1. hexagonal AuNaTe (P63/mmc, No. 194), point defect I_Te, substitution level 1/8: r²SCAN+rVV10 (remark: doubtful: it includes the strain energy of another functional's geometry) energy of substitution 0.2 eV
2. tetragonal SnRbCsBr4Cl2 (I-4m2, No. 119): rev-vdW-DF2 (remark: doubtful: it includes the strain energy of another functional's geometry) mixing energy relative to CsRbSnBr6 and CsRbSnCl6 in the F-43m structure 4.475 meV atom⁻¹
3. monoclinic Pt3TiSSe7 (Pm, No. 6), point defect Cl_Se (site 2 of 7), substitution level 1/14: PBE+D3(BJ) (remark: doubtful) average DOS within approximately ±0.4 eV of the Fermi level 0.297 states/eV per atom
4. FeOCl (Pmmn), sheet, 1 layer: rVV10 (remark: not the ground state) average DOS within approximately ±0.2 eV of the Fermi level 0.935 states/eV per atom, spin polarisation in the vicinity of the Fermi level -45.23 %, maximum site-projected spin moment 3.133 μ_B
5. orthorhombic Pb3SnS4 (Cmmm, No. 65), point defect V_S⁰ (next to 5 Pb and 1 Sn), 32-atom cell, μi = μi(pure element): optB88-vdW defect formation energy 2.4 eV
6. orthorhombic GaIn2As2Sb (Imm2, No. 44): MACE-MPA-0 (machine-learned potential) average volume per atom 30 Å³ per atom
7. rhombohedral GaInSc2O6 (R3, No. 146), point defect Si_Ga, substitution level 1/4: r²SCAN energy of substitution 0.3 eV
8. MgZnSe2 (P3m1): GGA-PBEsol unit cell dimension a 4.086 Å, unit-cell edge length c 6.712 Å, ρ 4.238 g cm⁻³, mean distance to the closest neighbouring atom 2.475 Å, shortest nearest-neighbor distance 2.443 Å
9. monoclinic Zn2YLaCs2Te6 (C2/m, No. 12): GGA-PBE formation enthalpy -1.1 eV per atom
10. ZnCd3Se4 (I-42m), sheet, 1 layer: rVV10 VBM depth below vacuum 6.1 eV
11. hexagonal BN (P-6m2, No. 187), 2D sheet, layer count 2: HSE (remark: doubtful) EA 0.9 eV; vs expt.: BN (cubic, F-43m): electron affinity = -0.3 eV
12. hexagonal MoZrS4 (P-6m2, No. 187): LDA (remark: doubtful) average DOS within approximately ±0.4 eV of the Fermi level 0.199 states/eV per atom
13. orthorhombic NbTaHfC3 (Imm2, No. 44), (010) surface plane, 9.0 Å thick film: r²SCAN E_surf 1.6 J m⁻²
14. trigonal PbSnMgBr6 (P312, No. 149): PBE0 (remark: doubtful: it includes the strain energy of another functional's geometry) mixing energy relative to MgSn2Br6 and MgPb2Br6 in the P-31m structure 0.022 meV atom⁻¹
15. silver subfluoride (Ag2F) (P-3m1, No. 164), (10-10) surface plane, 5.1 Å thick film: r²SCAN+D3(BJ) average DOS within approximately ±0.2 eV of the Fermi level 0.193 states/eV per atom
16. tetragonal Cd3SSe2 (I-4m2, No. 119): PET-OMAD-S (machine-learned potential) formation enthalpy -0.6 eV per atom
17. thortveitite-type Cd2As2O7 (C2/m, No. 12), (110) surface plane, 10.9 Å thick film: GGA-PBEsol VBM depth below vacuum 7.3 eV
18. hexagonal ReTiSi (P-62m, No. 189), (10-10) surface plane, 19.5 Å thick film: GGA-PBEsol calculated band gap Eg 0.0 eV
19. BaSrNb2O6 (Cmmm), neutral H interstitial, 30-atom cell: GGA-PBEsol average DOS within approximately ±0.4 eV of the Fermi level 0.228 states/eV per atom
20. 1T-SnSe2 (P-3m1, No. 164), 2D sheet, 1L: r²SCAN+rVV10 calculated direct gap Eg,dir 1.384 eV; vs expt.: bulk SnSe2 (CdI2 type, P-3m1): smallest direct gap = 1.97 eV (single crystal, 77 K, allowed direct transitions, optical absorption edge)
21. ScInGe2O7 (C2): GGA-PBE static dielectric constant ε0 15
22. V2Al5 (P4/mbm), (100) surface, 9.0 Å film: GGA-PBEsol WF 4.2 eV
23. CoNiSi2 (P21): LDA average DOS within approximately ±0.2 eV of the Fermi level 0.400 states/eV per atom
24. In3Ga2AlP6 (P3m1), Si substituting for Ga (site 1 of 2), 1 in 6: GGA-PBE (remark: doubtful: the moment doesn't fit the electron count, so bands are partly filled on this k-mesh) net spin magnetization integrated over the cell 0.556 μ_B, maximum site-projected spin moment 0.045 μ_B